| Compound | Case | Method | Remark | Result |
|---|---|---|---|---|
| the aqueous equilibrium [In(H2O)6]³⁺ + H2PO4⁻ ⇌ [In(H2PO4)(H2O)5]²⁺ + H2O | ligand, in any protonation state: phosphate | r²SCAN-D4/SMD//B3LYP-D4 with 12 explicit outer waters | the same calculation in ωB97M-V/SMD missed its lab check; the method's mean absolute error on like measurements is 1.9 log units | binding constant expressed as log10 K at 25 °C 1.2 |
| the aqueous equilibrium [Cu(H2O)4]⁺ + C3H2O4²⁻ ⇌ [Cu(C3H2O4)(H2O)2]⁻ + 2 H2O | ligand, in any protonation state: malonate | ωB97M-V/C-PCM//B3LYP-D4 with no outer waters | the same calculation in ωB97M-V/SMD missed its lab check | binding constant expressed as log10 K at 25 °C 10.4 |
| the aqueous equilibrium [Fe(C2H3N3)(H2O)5]³⁺ + C2H3N3 ⇌ [Fe(C2H3N3)2(H2O)4]³⁺ + H2O | ligand, in any protonation state: 1,2,4-triazole | LC-ωPBE-D3(BJ)/SMD//B3LYP-D4 with no outer waters | the same calculation in ωB97M-V/SMD missed its lab check; the method's mean absolute error on like measurements is 8.8 log units | binding constant expressed as log10 K at 25 °C 2.3 |
| complex formation step CH4N2O + [Ga(H2O)6]³⁺ ⇌ [Ga(CH4N2O)(H2O)5]³⁺ + H2O in aqueous medium | ligand, in any protonation state: urea | DLPNO-CCSD(T)/CBS//B3LYP-D4 plus ωB97M-V/SMD solvation with no outer waters | the same calculation in ωB97M-V/SMD missed its lab check; the method's mean absolute error on like measurements is 9.5 log units | binding constant expressed as log10 K at 25 °C 2.8 |
| the aqueous equilibrium [Sc(H2O)7]³⁺ + NH2OH ⇌ [Sc(NH2OH)(H2O)6]³⁺ + H2O | ligand, in any protonation state: hydroxylamine | ωB97M-V/SMD//B3LYP-D4 with 12 explicit outer waters | this method missed its lab check; the method's mean absolute error on like measurements is 1.8 log units; a structure keeps a stray imaginary mode | binding constant expressed as log10 K at 25 °C 5.6; standard-state reaction Gibbs free energy (25 °C) -32.0 kJ mol⁻¹ |
| F⁻ binding to [Ga(H2O)6]³⁺ in water to give [GaF(H2O)5]²⁺ and H2O | - | PBE0-D3(BJ)/SMD//B3LYP-D4 with 12 explicit outer waters | the same calculation in ωB97M-V/SMD missed its lab check; the method's mean absolute error on like measurements is 2.2 log units | binding constant expressed as log10 K at 25 °C 6.6 |
| Cl⁻ binding to [SnCl(H2O)5]³⁺ in water to give [SnCl2(H2O)4]²⁺ and H2O | - | DLPNO-CCSD(T)/CBS//B3LYP-D4 plus ωB97M-V/SMD solvation with no outer waters | the same calculation in ωB97M-V/SMD missed its lab check; the method's mean absolute error on like measurements is 9.5 log units | binding constant expressed as log10 K at 25 °C 20.2 |
| ligand exchange reaction [Ru(H2O)6]³⁺ + C3H3N2⁻ → [Ru(C3H4N2)(OH)(H2O)4]²⁺ + H2O in water | ligand, in any protonation state: pyrazole | LC-ωPBE-D3(BJ)/SMD//B3LYP-D4 with no outer waters | the same calculation in ωB97M-V/SMD missed its lab check; the method's mean absolute error on like measurements is 8.8 log units | binding constant expressed as log10 K at 25 °C 35.8 |
| Cl⁻ coordination to aqueous [RhCl(H2O)5]²⁺ forming [RhCl2(H2O)4]⁺ and releasing H2O | - | ωB97M-V/SMD//B3LYP-D4 with no outer waters | this method missed its lab check; the method's mean absolute error on like measurements is 8.1 log units | binding constant expressed as log10 K at 25 °C 13.4; standard-state reaction Gibbs free energy (25 °C) -76.7 kJ mol⁻¹ |
| aqueous equilibrium [Sn(H2O)6]⁴⁺ + Cl⁻ ⇌ [SnCl(H2O)5]³⁺ + H2O | - | PBE0-D3(BJ)/SMD//B3LYP-D4 with no outer waters | the same calculation in ωB97M-V/SMD missed its lab check; the method's mean absolute error on like measurements is 8.8 log units | binding constant expressed as log10 K at 25 °C 22.8 |
| ligand exchange reaction [Ga(H2O)6]³⁺ + H2PO4⁻ → [Ga(H2PO4)(H2O)5]²⁺ + H2O in water | ligand, in any protonation state: phosphate | r²SCAN-D4/SMD//B3LYP-D4 with no outer waters | the same calculation in ωB97M-V/SMD missed its lab check; the method's mean absolute error on like measurements is 8.8 log units | binding constant expressed as log10 K at 25 °C 11.8 |
| complex formation equilibrium [Bi(H2O)8]³⁺ + SO4²⁻ ⇄ [Bi(SO4)(H2O)6]⁺ + 2 H2O in aqueous medium | ligand, in any protonation state: sulfate | r²SCAN-D4/SMD//B3LYP-D4 with no outer waters | the same calculation in ωB97M-V/SMD missed its lab check; the method's mean absolute error on like measurements is 8.8 log units | binding constant expressed as log10 K at 25 °C 14.9 |
| the aqueous equilibrium [Pb(H2O)6]²⁺ + C2H2N3⁻ ⇌ [Pb(C2H2N3)(H2O)4]⁺ + 2 H2O | ligand, in any protonation state: 1,2,4-triazole | PBE0-D3(BJ)/SMD//B3LYP-D4 with 12 explicit outer waters | the same calculation in ωB97M-V/SMD missed its lab check; the method's mean absolute error on like measurements is 2.2 log units | binding constant expressed as log10 K at 25 °C 3.9 |
| formation of [Cu(C2H8N2)2]⁺ from [Cu(C2H8N2)(H2O)]⁺ and C2H8N2 in aqueous solution with release of H2O | ligand, in any protonation state: ethylenediamine | ωB97M-V/C-PCM//B3LYP-D4 with no outer waters | the same calculation in ωB97M-V/SMD missed its lab check | binding constant expressed as log10 K at 25 °C 9.5 |
| complex formation equilibrium [Fe(H2O)6]³⁺ + H2P2O7²⁻ ⇄ [Fe(H2P2O7)(H2O)4]⁺ + 2 H2O in aqueous medium | ligand, in any protonation state: pyrophosphate | ωB97M-V/SMD//B3LYP-D4 with 12 explicit outer waters | this method missed its lab check; the method's mean absolute error on like measurements is 1.8 log units | binding constant expressed as log10 K at 25 °C 6.3; standard-state reaction Gibbs free energy (25 °C) -36.1 kJ mol⁻¹ |
| the aqueous equilibrium [In(NH3)5(H2O)]³⁺ + NH3 ⇌ [In(NH3)6]³⁺ + H2O | - | PBE0-D3(BJ)/SMD//B3LYP-D4 with no outer waters | the same calculation in ωB97M-V/SMD missed its lab check; the method's mean absolute error on like measurements is 8.8 log units | binding constant expressed as log10 K at 25 °C 5.0 |
| reaction of [Ru(C2H3O2)(H2O)5]²⁺ with C2H3O2⁻ in water to give [Ru(C2H3O2)2(H2O)4]⁺ and H2O | ligand, in any protonation state: acetate | LC-ωPBE-D3(BJ)/SMD//B3LYP-D4 with no outer waters | the same calculation in ωB97M-V/SMD missed its lab check; the method's mean absolute error on like measurements is 8.8 log units | binding constant expressed as log10 K at 25 °C 12.2 |
| reaction of [Ga(H2PO4)(H2O)5]²⁺ with H2PO4⁻ in water to give [Ga(H2PO4)2(H2O)4]⁺ and H2O | ligand, in any protonation state: phosphate | ωB97M-V/SMD//B3LYP-D4 with 12 explicit outer waters | this method missed its lab check; the method's mean absolute error on like measurements is 1.8 log units | binding constant expressed as log10 K at 25 °C -0.6; standard-state reaction Gibbs free energy (25 °C) 3.4 kJ mol⁻¹ |
| ligand exchange reaction [Co(H2O)6]³⁺ + C3H3N2⁻ → [Co(C3H4N2)(OH)(H2O)4]²⁺ + H2O in water | ligand, in any protonation state: pyrazole | r²SCAN-D4/SMD//B3LYP-D4 with no outer waters | the same calculation in ωB97M-V/SMD missed its lab check; the method's mean absolute error on like measurements is 8.8 log units | binding constant expressed as log10 K at 25 °C 34.3 |
| the aqueous equilibrium [Co(H2O)6]²⁺ + C6H5O7³⁻ ⇌ [Co(C6H5O7)(H2O)3]⁻ + 3 H2O | ligand, in any protonation state: citrate | ωB97M-V/C-PCM//B3LYP-D4 with no outer waters | the same calculation in ωB97M-V/SMD missed its lab check | binding constant expressed as log10 K at 25 °C 29.8 |
| the aqueous equilibrium [Cu(H2O)4]⁺ + C4H13N3 ⇌ [Cu(C4H13N3)(H2O)]⁺ + 3 H2O | ligand, in any protonation state: diethylenetriamine | r²SCAN-D4/SMD//B3LYP-D4 with 12 explicit outer waters | the same calculation in ωB97M-V/SMD missed its lab check; the method's mean absolute error on like measurements is 1.9 log units | binding constant expressed as log10 K at 25 °C 10.7 |
| the aqueous equilibrium [Ru(H2O)6]³⁺ + C2H2N3⁻ ⇌ [Ru(C2H3N3)(OH)(H2O)4]²⁺ + H2O | ligand, in any protonation state: 1,2,4-triazole | r²SCAN-D4/SMD//B3LYP-D4 with no outer waters | the same calculation in ωB97M-V/SMD missed its lab check; the method's mean absolute error on like measurements is 8.8 log units | binding constant expressed as log10 K at 25 °C 32.4 |
| reaction of [Zn(H2O)6]²⁺ with NO3⁻ in water to give [Zn(NO3)(H2O)5]⁺ and H2O | ligand, in any protonation state: nitrate | ωB97M-V/SMD//B3LYP-D4 with 12 explicit outer waters | this method missed its lab check; the method's mean absolute error on like measurements is 1.8 log units | binding constant expressed as log10 K at 25 °C 0.4; standard-state reaction Gibbs free energy (25 °C) -2.2 kJ mol⁻¹ |
| the aqueous equilibrium [Ca(H2O)8]²⁺ + C2H3O2⁻ ⇌ [Ca(C2H3O2)(H2O)6]⁺ + 2 H2O | ligand, in any protonation state: acetate | r²SCAN-D4/SMD//B3LYP-D4 with 12 explicit outer waters | the same calculation in ωB97M-V/SMD missed its lab check; the method's mean absolute error on like measurements is 1.9 log units | binding constant expressed as log10 K at 25 °C 3.5 |